First-principles data

At the LAK on r2SCAN geometries level, an O atom (bonded to 1 In, 1 Ga and 1 Zn at 1.83 to 2.10 Å) in a-InGaZnO4 (cooling rate 3 K/ps) (defect-free, quenched sample 4) (remark: such values missed their lab check; a learned potential made the glass) shows a ¹⁷O quadrupole coupling constant (C_Q) of 3.16 MHz.